Formula; Space group; System; Functional; Remark; Result
chalcopyrite CdSnAs2; I-42d; Se substituting for Cd, 1 in 8; HSE06; doubtful; "cell spin magnetic moment 0.000 μB; highest spin moment of any atom 0.000 μB"
La2ZnPtO6; R-3, #148; neutral V(La) defect, pure-element reservoirs, 30-atom supercell; r2SCAN; -; formation energy E_f 11.68 eV
PdAuSnSb(11-20); P3m1, #156; 8.4 Å thick; r2SCAN+SOC; -; workfunction 4.67 eV
Zr3O; P6322; (11-20) surface, 8.4 Å film; r2SCAN; -; "mean nearest-neighbour distance 2.239 Å; extent of the slab's atomic coordinates along the surface normal 7.082 Å; minimum distance between any two atoms 2.164 Å"